{"formula": "polar Pca2₁ phase of ZrO2 with 12.5 cat.% Lu and 12.5 cat.% Ta", "case": "stress-free, one quasi-random Zr24Lu4Ta4O64 cell, uniform polarization reversal with the polar and spacer layers swapping roles", "xc": "DFT-LDA", "remark": "not checked against measurements", "energy of the polarization-reversed state with respect to the starting state, for a fixed dopant arrangement [meV per formula unit]": -3.9, "Ps = ΔP/2 along the c axis [μC/cm²]": 56.5}
{"formula": "polar orthorhombic (Pca21) HfO2 with Er on 6.25% of the cation sites and compensating vacancies on 1.56% of the O sites", "case": "stress-free, one quasi-random Hf30Er2O63 cell, uniform polarization reversal with the polar and spacer layers swapping roles", "xc": "r2SCAN+rVV10", "remark": "not checked against measurements", "energy of the polarization-reversed state with respect to the starting state, for a fixed dopant arrangement [meV per formula unit]": 15.3, "Ps = ΔP/2 along the c axis [μC/cm²]": 49.8}
{"formula": "HfO2:Sr (Pca2₁, 3.12% cation-site substitution, 1.56% of O sites vacant for charge balance)", "case": "(001) film at +3% biaxial strain, one quasi-random Hf31SrO63 cell, uniform polarization reversal with the polar and spacer layers swapping roles", "xc": "r2SCAN+rVV10", "remark": "not checked against measurements", "energy of the polarization-reversed state with respect to the starting state, for a fixed dopant arrangement [meV per formula unit]": 9.2, "Ps = ΔP/2 along the c axis [μC/cm²]": 37.0}
{"formula": "Hf0.5Zr0.5O2:Y (Pca2₁, 6.25% cation-site substitution, 1.56% of O sites vacant for charge balance)", "case": "(111) film at +3% biaxial strain, one quasi-random Hf15Zr15Y2O63 cell, uniform polarization reversal with the polar and spacer layers swapping roles", "xc": "r2SCAN+rVV10", "remark": "not checked against measurements", "energy of the polarization-reversed state with respect to the starting state, for a fixed dopant arrangement [meV per formula unit]": 4.6, "Ps = ΔP/2 along the c axis [μC/cm²]": 37.0, "Ps (⊥ film plane) [μC/cm²]": 20.8}
{"formula": "Ce-substituted Pca2₁ HfO2, 6.25% of cation sites", "case": "(001) film at +2% biaxial strain, one quasi-random Hf30Ce2O64 cell, uniform polarization reversal with the polar and spacer layers swapping roles", "xc": "r2SCAN+rVV10", "remark": "not checked against measurements", "energy of the polarization-reversed state with respect to the starting state, for a fixed dopant arrangement [meV per formula unit]": 0.0, "Ps = ΔP/2 along the c axis [μC/cm²]": 44.4}
{"formula": "Hf0.5Zr0.5O2:Sc (Pca2₁, 6.25% cation-site substitution, 1.56% of O sites vacant for charge balance)", "case": "(001) film at 0% biaxial strain, one quasi-random Hf15Zr15Sc2O63 cell, uniform polarization reversal with the polar and spacer layers swapping roles", "xc": "r2SCAN meta-GGA", "remark": "not checked against measurements", "energy of the polarization-reversed state with respect to the starting state, for a fixed dopant arrangement [meV per formula unit]": 12.1, "Ps = ΔP/2 along the c axis [μC/cm²]": 48.0}
{"formula": "Pca2_1 HfO2:(Y,Sc) with 3.12% Y and 3.12% Sc on the cation sublattice and 1.56% charge-compensating V_O on the O sublattice", "case": "stress-free, one quasi-random Hf30YScO63 cell, uniform polarization reversal with the polar and spacer layers swapping roles", "xc": "r2SCAN meta-GGA", "remark": "not checked against measurements", "energy of the polarization-reversed state with respect to the starting state, for a fixed dopant arrangement [meV per formula unit]": 16.6, "Ps = ΔP/2 along the c axis [μC/cm²]": 48.7}
{"formula": "polar orthorhombic (Pca21) HfO2 with Sc on 6.25% of the cation sites, compensating vacancies on 1.56% of the O sites and uncompensated vacancies on 3.12% of the O sites", "case": "stress-free, one quasi-random Hf30Sc2O61 cell, uniform polarization reversal with the polar and spacer layers swapping roles", "xc": "r2SCAN+rVV10", "remark": "not checked against measurements; a structure wasn't relaxed in its final electronic state", "energy of the polarization-reversed state with respect to the starting state, for a fixed dopant arrangement [meV per formula unit]": 22.0}
{"formula": "Zr-doped polar orthorhombic (Pca2_1) HfO2 with Zr on 50% of cation sites, the dopants filling adjacent cation planes normal to the polar phase's c axis in turn", "case": "stress-free, Hf16Zr16O64 cell, uniform polarization reversal with the polar and spacer layers swapping roles", "xc": "r2SCAN meta-GGA", "remark": "not checked against measurements", "energy of the polarization-reversed state with respect to the starting state, for a fixed dopant arrangement [meV per formula unit]": 0.0, "Ps = ΔP/2 along the c axis [μC/cm²]": 51.9}
{"formula": "Ge-substituted Pca2₁ Hf0.5Zr0.5O2, 6.25% of cation sites", "case": "(111) film at +2% biaxial strain, one quasi-random Hf15Zr15Ge2O64 cell, uniform polarization reversal with the polar and spacer layers swapping roles", "xc": "r2SCAN+rVV10", "remark": "not checked against measurements", "energy of the polarization-reversed state with respect to the starting state, for a fixed dopant arrangement [meV per formula unit]": 0.7, "Ps = ΔP/2 along the c axis [μC/cm²]": 36.9, "Ps (⊥ film plane) [μC/cm²]": 21.0}
{"formula": "Si-substituted Pca2₁ HfO2, 6.25% of cation sites", "case": "(111) film at +2% biaxial strain, one quasi-random Hf30Si2O64 cell, uniform polarization reversal with the polar and spacer layers swapping roles", "xc": "DFT (PBEsol)", "remark": "not checked against measurements; the polar phase is strongly distorted", "energy of the polarization-reversed state with respect to the starting state, for a fixed dopant arrangement [meV per formula unit]": -0.8, "Ps = ΔP/2 along the c axis [μC/cm²]": 30.6}
{"formula": "polar orthorhombic (Pca21) HfO2 with 12.5% Ce on the cation sites, the dopants filling adjacent cation planes in turn, normal to the a axis", "case": "stress-free, Hf28Ce4O64 cell, uniform polarization reversal with the polar and spacer layers swapping roles", "xc": "DFT-LDA", "remark": "not checked against measurements", "energy of the polarization-reversed state with respect to the starting state, for a fixed dopant arrangement [meV per formula unit]": -0.1, "Ps = ΔP/2 along the c axis [μC/cm²]": 53.0}